O vacancy with added N near the amorphous Al2O3/amorphous InGaZn4O7 interface, 0.2 Å into the a-InGaZn4O7 from interface 2 by HSE06 hybrid DFT (remark: one site in one model; a metastable level; this method missed its lab check) -> thermodynamic transition level ε(+1/0) relative to the valence band maximum of amorphous InGaZn4O7 1.07 eV
O vacancy with added N near the amorphous HfO2/amorphous InGaZn4O7 interface, 1.0 Å into the a-HfO2 from interface 1 by HISS (remark: one site in one model; the glass itself may hold the carrier; includes a wider rearrangement of the stack; the same calculation in HSE06 missed its lab check) -> thermodynamic transition level ε(+2/+1) relative to the valence band maximum of amorphous InGaZn4O7 2.61 eV, thermodynamic transition level ε(+1/-1) relative to the valence band maximum of amorphous InGaZn4O7 2.74 eV